Calculated properties

| crystal | case | method | remark | result |
|---|---|---|---|---|
| amorphous In-Ga-Zn oxide (In:Ga:Zn = 3:1:2) | In atom (neighbours O at 2.09, 2.12, 2.15, 2.20 and 2.32 Å; nearest metal Zn at 2.86 Å; 3.5 Å from the defect) at interstitial H (charge +1; as a hydroxyl; nearest metals Zn at 2.3 Å, Zn at 2.5 Å, Zn at 2.5 Å, In at 2.6 Å and In at 2.7 Å) | LAK ΔSCF on r2SCAN geometries | not checked against measurements; a learned potential made the glass; without the cell's charged background, about 0.2 eV higher per unit of positive charge | core-level In 3d binding-energy shift (relative to its element's mean in the defect-free film) 0.23 eV |
| β-Si3N4(0001) surface with 6.0 NH2 and 6.0 NH groups per nm² | N atom (in C4H14N3Ti; bonded to 2 C and Ti; accepting an H bond from N; one of 2 alike) of the adsorbed product of the step N-Ti(NMe2)3* + NH3 → N-Ti(NH2)(NMe2)2* + HNMe2 (earlier: Ti(NMe2)4 binds at N-H and loses NMe2 as HNMe2), coverage 0.67 × 10¹⁴ cm⁻² | r2SCAN ΔSCF on r2SCAN+rVV10 geometries | not checked against measurements; the product may have lower forms | core-level N 1s binding-energy shift (relative to N bonded to 2 C and Ti in gaseous Ti(NMe2)4) -0.80 eV; initial-state part of the N 1s shift (relative to N bonded to 2 C and Ti in gaseous Ti(NMe2)4) -0.01 eV; final-state (screening) part of the N 1s shift (relative to N bonded to 2 C and Ti in gaseous Ti(NMe2)4) -0.79 eV |